[r2SCAN meta-GGA] amorphous InGaZnO4, In atom (neighbours O at 2.08, 2.10, 2.13, 2.14 and 2.25 Å; nearest metal In at 3.24 Å; 2.37 Å from the defect) at an O vacancy (charge +1; the missing O was bonded to 1 In, 2 Ga and 1 Zn; nearest metals Ga at 2.0 Å, In at 2.4 Å, Ga at 2.5 Å, Ga at 2.8 Å and Zn at 2.9 Å) (remark: a learned potential made the glass; it may ionize in a larger cell; this form is never the stable one in HSE06): net s spin on the atom (in its PAW sphere) = 0.003 electrons, net p spin on the atom (in its PAW sphere) = 0.004 electrons, net d spin on the atom (in its PAW sphere) = 0.004 electrons